Computed values

reaction Ni(CH2CHCH2)(Cp)* → Ni(CH2CHCH)(Cp)* + H* on Ni/Si-terminated NiSi(111) precovered with 3.5 CH3 per nm², surface cell area 1.16 nm² by rev-vdW-DF2 (remark: the layer rearranges into a higher form than its reference, and a lower one may exist; DFT didn't follow the whole path) => r(C···H) of the scissile bond in the transition structure 1.60 Å, transition-state imaginary-mode wavenumber with immobile slab atoms, sign dropped 947 1/cm, net Bader charge on the adsorbate in the activated complex -1.50 e
outward migration of atomic fluorine at the silicon-terminated (111) surface of NiSi₂, weakest-bound of 3 F adatoms per supercell (5.9 atoms/nm²), from its preferred site 2.58 to 5.16 Å below the surface to its preferred subsurface site in the top 2.58 Å, others still adsorbed by RPBE on rescaled rev-vdW-DF2 geometries (remark: not checked against measurements; a whole plane shifted sideways, so it may depend on the slab's size) => overall activation barrier Ea (not ZPE-corrected) 0.60 eV
α-cristobalite SiO₂(101) at 4.9 OCH₃/nm², etch step (*O)3Si(OCH3) + HF(g) + NH3(g) → (*O)2SiF(OCH3) + *OH + NH3(g) (HF breaking the Si-O back bond, with NH3 as the proton's relay), 1.63 nm² surface cell by r²SCAN+rVV10 (remark: not checked against measurements; a better way to the gas may need less) => desorption energy of the gas-phase product 0.61 eV
monoclinic ZrO₂, carbon–chlorine defect pair (C_{O}–Cl_{O}), charge 0, spin 1/2, on the O site with 4 Zr at a mean 2.21 Å and the O site with 3 Zr at a mean 2.09 Å, about C1 symmetry, nucleus: Cl with 3 Zr at 2.43 to 2.58 Å, 1 C at 2.49 Å and 3 O at 2.67 to 2.78 Å, part of the defect, 2.49 Å from the atom with the most spin by DD-PBE0 on HSE06 geometries (remark: this charge is never the stable one) => CQ(³⁵Cl) 13.0 MHz, Voronoi spin population of the atom 0.095 electrons
cyclo[C(CH₂CH₃)CH₂CH₂CHCH]* on Al/Ru-terminated RuAl(110) by RPBE//rev-vdW-DF2 (remark: the same calculation in rev-vdW-DF2 missed its lab check) => formation energy relative to CH₄(g) and H₂(g) 7.16 eV
non-crystalline In–Ga–Zn oxide with [In]:[Ga]:[Zn] = 2:1:3, In atom (with a share of the trapped electrons; neighbours O at 2.20, 2.28 and 2.45 Å; H at 2.43 Å; nearest metal Zn at 3.08 Å; 1.79 Å from the defect) at an O vacancy holding one H (charge -1; as H on metal; the missing O was bonded to 2 In, 1 Ga and 1 Zn; nearest metals In at 1.8 Å, In at 2.2 Å, Ga at 2.4 Å, Zn at 2.8 Å and Zn at 3.4 Å) by LAK on r²SCAN geometries (remark: such values missed their lab check, which had only other elements; a learned potential made the glass; it may ionize in a larger cell; metals trap two of the electrons, and in HSE06 such forms are almost never as stable as charge +1; includes a lasting rearrangement of the glass) => ¹¹⁵In C_Q -299 MHz, ηQ 0.70
AlCpCl adsorbed on Al-terminated D023-ZrAl3(110) by RPBE//rev-vdW-DF2 (remark: the same calculation in rev-vdW-DF2 missed its lab check) => E_form using solid Al and CH₄, HCl and H₂ gases as references 4.74 eV
ordered GeSe₀.₇₅S₀.₂₅ [P1̄], rhodium at the germanium position (Rh_{Ge}), at the 2i position of the ordered alloy, a site surrounded by 1 S and 2 Se atoms at 2.53 Å on average by r²SCAN+rVV10 (remark: the spin is unsure; a lower state may be missing) => number of unpaired electrons in the 0 charge state 1, μ_Rh in the PAW sphere at defect charge state q = 0 0.51 μ_B